Computed values

At the r2SCAN level, a (1 0 0)-oriented surface of copper tantalum telluride (Cu$_3$TaTe$_4$) (P-43m) shows an E$_{vac}$ − E$_{VBM}$ of 4.53 eV.
According to r2SCAN, MnV$_6$Si (Pm-3) has a rigidity modulus of 106 GPa and an E-modulus of 264 GPa.
At the AMSET without the carriers' screening of phonons (r2SCAN's bands fitted to HSE06's, with spin-orbit coupling) level, MgZn3S4 (P-43m) shows a polar optical phonon (POP) fraction of intrinsic electron scattering at 900 K of 95 %, a thermoelectric power factor (PF) anisotropy ratio, best/worst axis, with electron doping optimised for the best axis (AMSET, T = 900 K) of 1.0, an AMSET-calculated best-axis power factor (PF) at 900 K, maximized over electron concentration of 4.1 μW/(cm K²), a σ (AMSET, n$_e$ = 10¹⁹ cm⁻³, T = 900 K) of 52 S/cm and an electron mobility at n = 10¹⁹ cm⁻³ and 900 K (AMSET) of 33 cm2/V·s.
According to HSE06, orthorhombic Zn$_2$BaAs$_2$ has a phonon thermal conductivity along a at 300 K from the BTE with HSE06 force constants of 1.60 W/m·K, a BTE-calculated LTC along the b axis at 300 K using HSE06 of 2.79 W/m·K, a BTE-predicted c-direction phonon thermal conductivity κ$_{ph}$ at 300 K in HSE06 of 1.78 W/m·K, a mean free path above which phonons carry half of the heat at 300 K (Boltzmann transport, HSE06) of 24.7 nm, a HSE06-BTE average κ$_{lat}$ at 300 K with no isotope scattering of 2.07 W/m·K and a τ$_{4ph}$⁻¹/τ$_{tot}$⁻¹ for heat-carrying phonons at T = 300 K (HSE06, Boltzmann equation) of 6.7 %.